First-principles data

With DFT (PBEsol), we obtain for Co3Cu5 (R-3m) a modulus of rigidity (G) of 80 GPa and a Young modulus of 210 GPa.
With r2SCAN meta-GGA, we obtain for Mn3GaB (Pm-3m) a modulus of rigidity (G) of 81 GPa and a Young modulus of 192 GPa.
Calculations on Sr9La6Al6Tc4O35 (No. 71) with r2SCAN meta-GGA yield a modulus of rigidity (G) of 96 GPa and a Young modulus of 242 GPa.
Calculations on Ni2Co2SeS7 (No. 6) with r2SCAN meta-GGA yield a modulus of rigidity (G) of 66 GPa and a Young modulus of 162 GPa.